First-principles data

Within DFT-HSE06, Ir2O2F3(0 0 1) surface (space group C2/c) (5.4 Å thick film) is found to have an ionization energy of 7.0 eV.
Within DFT-PBEsol, Ru2PtNiAl4(1 1 0) surface (space group P4mm) (8.5 Å thick film) is found to have a surface energy of 2.0 J/m².